Calculated properties

Si(100)-(2×1), with one OH and one H on each dimer, and every OH on the same side of the row, band of the Si-O stretch of O bonded to Mo and Si (mixed with the Mo-O stretch of O bonded to Mo and Si; one mode per cell) at the reacting site before the step O-H* + O-MoO2Cl* → (O)2MoO2* + HCl (earlier: MoO2Cl2 binds at O-H and loses Cl as HCl), 1.2 nm² cell; PBEsol (remark: not checked against measurements; another conformer than in r2SCAN+rVV10; rough, from few k-points); IR intensity per cell summed over both in-plane directions: 0.6 km/mol
alpha-cristobalite SiO2 (101) surface carrying 4.9 × 10¹⁴ single silanols/cm², band of the O-H stretch of weakly hydrogen-bonded OH bonded to Si and Zr (one mode per cell) at the reacting site after the step Zr-O-H* + HfCl4 → Zr-O-HfCl3* + HCl (earlier: ZrCl4 binds at O-H and loses Cl as HCl, then H2O replaces the grafted group's Cl with OH, releasing HCl (three times)), 1.6 nm² cell; PBEsol (remark: not checked against measurements; the product may have lower forms); IIR per cell (E ⊥ surface): 2.0 km/mol
β-Si3N4(0001) covered with NH2 (6.0 nm⁻²) and NH (6.0 nm⁻²), band of the symmetric Si-Cl stretch of Cl bonded to Si (mixed with the skeletal bend at Si bonded to C, two Cl and N; one mode per cell) at the reacting site after the step N-H* + Si(nPr)Cl3 → N-Si(nPr)Cl2* + HCl, 1.5 nm² cell; PBEsol (remark: not checked against measurements; the product may have lower forms; less sure, as it couples to atoms that were held; rough, from few k-points); IR intensity per cell summed over both in-plane directions: 43 km/mol
hydroxylated monoclinic HfO2(001) slab carrying 7.6 bridging OH groups per square nanometer, band of the antisymmetric Hf-O stretch of O bonded to three Hf (the highest in wavenumber of 3 such; one mode per cell) at the reacting site before the step O-H* + (O)2HfCl2* → (O)3HfCl* + HCl (earlier: HfCl4 binds at O-H and loses Cl as HCl, then the grafted group loses Cl as HCl to another O-H; one surface proton had also moved), 1.1 nm² cell; r²SCAN+rVV10 (remark: not checked against measurements); IIR per cell (E ⊥ surface): 110 km/mol
clean Ru(0001), band of the antisymmetric deformation of CH3 bonded to three Ru (6 modes per cell) at the reacting site after the step AlMe2* → AlMe* + Me* (earlier: AlMe3 monomer dissociates at its bond to Me), 1.0 nm² cell; PBEsol (remark: not checked against measurements; one Me had left the Al atom beforehand, which the equation doesn't show; the product may have lower forms); IIR per cell (E ⊥ surface): 0.3 km/mol
clean Mo(110), band of the bend of SiH bonded to three Mo (the lower in wavenumber of 2 such; 2 modes per cell) at the reacting site after the step Si2H6 → SiH3* + SiH3*, 1.1 nm² cell; rev-vdW-DF2 (remark: not checked against measurements; the product may have lower forms); IIR per cell (E ⊥ surface): 0.1 km/mol
amorphous InGaZnO4 with 6.9 OH per nm², band of the antisymmetric Ga-O stretch of OH bonded to Ga and W (mixed with the skeletal bend at W bonded to four F and three O; symmetric W-O stretch of OH bonded to Ga and W; one mode per cell) at the reacting site after the step O-WF5* + H2O → O-WF4(OH)* + HF (earlier: WF6 binds at O-H and loses F as HF), 1.2 nm² cell; r²SCAN+rVV10 (remark: not checked against measurements; one small patch, and a learned potential made the glass; the product may have lower forms); IIR per cell (E ⊥ surface): 7.0 km/mol